Calculated properties

crystal	symmetry	system	method	remark	result
monoclinic La-Ni-Pd-Au compound La<sub>2</sub>Ni<sub>3</sub>PdAu<sub>3</sub>	No. 8	-	DFT (PBEsol)	-	D(E) averaged from about 0.4 eV below to about 0.4 eV above E<sub>F</sub> 0.567 states/eV per atom
monoclinic PtSbAs(110) surface	No. 14	8.8 Å film	BEEF-vdW	doubtful: it includes the strain energy of another functional's geometry	surface energy σ 1.06 J/m^2
monoclinic Ta<sub>2</sub>Hf<sub>2</sub>Se<sub>7</sub>Te	No. 6	neutral Vac<sub>Se</sub> center (site 3 of 7), 24-atom cell	r2SCAN-L	-	D(E) averaged from about 0.4 eV below to about 0.4 eV above E<sub>F</sub> 0.307 states/eV per atom
tetragonal Hf<sub>3</sub>Te<sub>2</sub> (hafnium telluride)	No. 139	Sn<sub>Hf</sub> center (10-fold site), 1 in 15	optB86b-vdW	-	D(E) averaged from about 0.4 eV below to about 0.4 eV above E<sub>F</sub> 0.534 states/eV per atom
orthorhombic PdCu<sub>2</sub>Se<sub>4</sub> (palladium copper selenide)	No. 74	neutral Vac<sub>Se</sub> center (next to 2 Cu and 2 Pd), 28-atom cell, from the pure elements	DFT (PBEsol)	-	energy of formation 1.03 eV
hexagonal Ta<sub>3</sub>PbS<sub>6</sub> (tantalum lead sulfide)	No. 193	Sb<sub>Ta</sub> center (site 1 of 2), 1 in 12	rev-vdW-DF2	-	D(E) averaged from about 0.4 eV below to about 0.4 eV above E<sub>F</sub> 0.319 states/eV per atom
Ca3Cu2Ga9	C2/m	neutral Ga vacancy (8-fold site), 28-atom cell	HSE06 hybrid DFT	-	D(E) averaged from about 0.4 eV below to about 0.4 eV above E<sub>F</sub> 0.246 states/eV per atom
Sc2Ir6B	Fm-3m	(111) surface, 13.8 Å film	r2SCAN+SOC	-	D(E) averaged from about 0.2 eV below to about 0.2 eV above E<sub>F</sub> 0.700 states/eV per atom
cubic Ba<sub>2</sub>LaRhO<sub>6</sub> (barium lanthanum rhodium oxide)	No. 225	(110)-oriented surface, 12.0 Å film	r2SCAN meta-GGA	-	total magnetic moment per atom 0.20 μB/atom
Au5Ag	Amm2	-	HSE06 hybrid DFT	-	D(E) averaged from about 0.4 eV below to about 0.4 eV above E<sub>F</sub> 0.260 states/eV per atom
orthorhombic Ta-Ru compound Ta<sub>11</sub>Ru	No. 71	-	r2SCAN meta-GGA	-	V/N 17.6 Å^3/atom
hexagonal NbPdGe (niobium palladium germanide)	No. 189	neutral Nb<sub>Pd</sub> center, 27-atom cell	HSE06 hybrid DFT	-	D(E) averaged from about 0.4 eV below to about 0.4 eV above E<sub>F</sub> 0.464 states/eV per atom